We ran ωB97X-D3(BJ) on the reactant complex of the gas-phase ligand exchange VOCl3 + Al(N(CH3)2)3 → VO(N(CH3)2)Cl2 + Al(N(CH3)2)2Cl (singlet) and found that its V-Cl distance (bond that the reaction breaks) is 2.15 Å, its V-Cl Mayer bond order (bond that the reaction breaks) is 1.16, its Al-N distance (bond that the reaction breaks) is 1.94 Å, its Al-N Mayer bond order (bond that the reaction breaks) is 0.63, its V-N distance (bond that the reaction forms) is 2.19 Å and its V-N Mayer bond order (bond that the reaction forms) is 0.60.
When the band of the rock of CH3 bonded to Mo and Si (the 2nd highest in wavenumber of 3 such; 2 modes per cell) at the reacting site after the step SiMe3(NMe2) → SiMe3* + NMe2* on clean Mo(110) surface (1.1 nm² cell) is calculated with rev-vdW-DF2 (remark: not checked against measurements; the product may have lower forms), the infrared intensity (per cell, field normal to the surface) is 0.1 km/mol.
When a Si_Al center in sapphire (aluminum oxide) (net spin 0 μB at charge -1 and 1 μB at charge -2) is calculated with HISS (remark: it has rearranged away from the named sites; this method missed its lab check), the transition level above valence band (-1/-2) is 8.47 eV and the transition level below conduction band (-1/-2) is 0.97 eV.
When In on Ge's site next to a vacancy of Ge in diamond-cubic Ge in Fd-3m (at the measured lattice, charge -2, spin 1/2, about C2h symmetry, nucleus: Ge with 4 Ge at 2.45 to 2.48 Å, 4.16 Å from the atom with the most spin, mean of 4 alike) is calculated with r²SCAN on HSE06 geometries (remark: probably depends on the cell's size; sensitive to the k-mesh), the net spin on the atom (in its Voronoi cell) is 0.011 electrons.
When Si3Ge (P-4m2) with Tl on 12.5% of the Ge sites (1.5×10²¹ cm⁻³) (ordered alloy, periodic array of neutral dopants, at the undoped r2SCAN lattice, no spin-orbit coupling) is calculated with TASK on r²SCAN geometries (remark: not checked against measurements), the shift of the valence band edge on doping (aligned at the host's cores) is 0.371 eV, the spectral weight kept by the valence band edge is 83 %, the share of the valence band edge on Tl is 11 %, the shift of the conduction band edge on doping (aligned at the host's cores) is 0.051 eV, the spectral weight kept by the conduction band edge is 95 % and the share of the conduction band edge on Tl is 7.0 %.
We ran HSE06 + one-dimensional multiphonon theory on C_O–H_i in monoclinic gallium(III) oxide (on the O site with 3 Ga neighbours at a mean 1.91 Å, net spin 0 μB at charge +3 and 1 μB at charge +2, in a metastable form at charge +3) (remark: it has rearranged away from the named sites; one charge is never the lowest (negative U); the host also self-traps holes; the repulsion is overstated; such values missed their lab check badly, and real capture can be far faster) and found that its direct multiphonon capture cross-section at 300 K (hole capture at charge +2) is 4e-23 cm², its direct multiphonon capture cross-section at 450 K (hole capture at charge +2) is 6.4e-22 cm², its direct multiphonon capture coefficient at 300 K (hole capture at charge +2) is 2.4e-16 cm³/s and its activation energy of the capture cross-section near 300 K (hole capture at charge +2) is 0.19 eV.
When the reaction CH3C(C)NC(CH2)NC(CH2)CH2* → CH3C(C)NCCH2* + CH2C(CH2)N* on Al/Cu-terminated η2-CuAl(001) (axes b < c < a) is calculated with r²SCAN+rVV10//rev-vdW-DF2 (remark: the same calculation in rev-vdW-DF2 missed its lab check), the activation barrier from the adsorbed reactant is 1.36 eV.
When the reaction HfHCp(NH)* → HfCp(NH)* + H* on Hf/N-terminated HfN(100) is calculated with optB88-vdW//rev-vdW-DF2 (remark: the same calculation in rev-vdW-DF2 missed its lab check), the activation barrier from the adsorbed reactant is 1.14 eV.
When an O atom (bonded to 3 Ga at 1.86 to 1.92 Å) (the lower in coupling of 2 such) in amorphous GaZnO_x (Ga/Zn = 5/1) (defect-free, quenched sample 3) is calculated with HSE06 on r²SCAN geometries (remark: such values missed their lab check; a learned potential made the glass), the quadrupole coupling C_Q of ¹⁷O is 4.25 MHz.
We ran HSE06 on r²SCAN+rVV10 geometries on Gd-substituted polar orthorhombic HfO2 with Gd on 12.5% of cation sites and 3.12% of the O sites vacant to compensate it ((001) film at 0% biaxial strain, one quasi-random Hf28Gd4O62 cell, uniform polarization reversal through the tetragonal structure) (remark: not checked against measurements) and found that its switching barrier is 43.1 meV per formula unit.
We ran r²SCAN molecular dynamics on the recoil ejection of HfCl from the surface of amorphous HfO2 with 6.7 OH per nm², then modified (OH replaced by Cl: 6.7 per nm²) (kick along the outward normal to the group HfCl as a whole, which has 2 Hf-O and 3 Hf-Cl bonds to the surface and whose Hf lies 2.37 Å below the highest atom, 1.19 nm² cell at 0 K) (remark: not checked against measurements; a learned potential made the glass) and found that its outward kinetic energy left to the HfCl2O once it has escaped (estimated after a recoil of 15.26 eV) is 1.11 eV, its outward kinetic energy left to the HfCl2O once it has escaped (estimated after a recoil of 16.57 eV) is 2.47 eV and its outward kinetic energy left to the HfCl2O once it has escaped (estimated after a recoil of 25.21 eV) is 9.12 eV.
We ran TASK on r²SCAN geometries on heavily doped GaSb (F-43m) with 1.56% substitution of Ga by Mg ([Mg] = 2.7×10²⁰ cm⁻³) (periodic array of neutral dopants, at the undoped r2SCAN+rVV10 lattice, no spin-orbit coupling) (remark: not checked against measurements) and found that its band velocity relative to the undoped band's (corrected for the array's band folding, at the Fermi surface) is 0.97, its spectral weight kept by the unfolded band (at the Fermi surface) is 97 %, its share of the band on Mg (at the Fermi surface) is 0.2 % and its share of the band on the replaced atom before doping (at the Fermi surface) is 0.3 %.
We ran r²SCAN+rVV10 on polar orthorhombic (Pca21) ZrO2 with Sr on 6.25% of the cation sites and compensating vacancies on 3.12% of the O sites (clamped to the polar phase's (111) plane at -2% biaxial strain, in its own lowest orientation, one quasi-random Zr30Sr2O62 cell) and found that its effective coordination number of Sr is 6.6, its mean bond length of Sr is 2.453 Å, its effective coordination number of Zr is 6.5, its mean bond length of Zr is 2.126 Å, its effective coordination number of O is 3.3 and its mean bond length of O is 2.129 Å.
We ran harmonic transition-state theory on RPBE//rev-vdW-DF2 on the reaction SiHF3* → SiHF2* + F* on Co/Si-terminated CoSi2(110) (remark: it probably has a faster way to split) and found that its log10 of the forward rate constant in s⁻¹ (200 °C) is -1.9, its log10 of the forward rate constant in s⁻¹ (300 °C) is 0.4, its log10 of the forward rate constant in s⁻¹ (400 °C) is 2.1, its log10 of the backward rate constant in s⁻¹ (300 °C, per site at unit coverages) is 0.5 and its log10 of the reaction probability per collision from the gas (300 °C) is -15.6.
We ran r2SCAN on an O atom (bonded to 1 In and 3 Zn; 3.77 Å from the defect) at an O vacancy (charge +2; the missing O was bonded to 4 Zn; nearest metals Zn at 1.8 Å, Zn at 1.9 Å, Zn at 2.0 Å, Zn at 2.1 Å and Zn at 3.0 Å) in amorphous InZnO_x (In/Zn = 1/3) (remark: such values missed their lab check; a learned potential made the glass) and found that its quadrupole coupling C_Q of ¹⁷O is -2.58 MHz and its field-gradient asymmetry η is 0.44.
When interstitial Ta in amorphous Ta36Si14N50 (relaxed from the largest voids, mean over sites) is calculated with r2SCAN (remark: this method missed its lab check; a learned potential made the glass; an estimate, as the glass settled further at some sites; the glass settled further at some sites; other atoms move most in some hops; single hops understate the barrier to diffusion), the solution energy at the easiest hop's saddle (against bulk Ta) is 1.95 eV.